Calculated properties

O vacancy with added H near the amorphous Al2O3/amorphous SiO2 interface (1.2 Å from interface 1 on the amorphous Al2O3 side) was studied in DFT-r2SCAN (remark: one site in one model; not checked against measurements), where its EB, positive when bound, relative to interstitial H 2.1 Å deep in amorphous Al2O3, EF = E_CBM of amorphous Al2O3 equals 0.68 eV.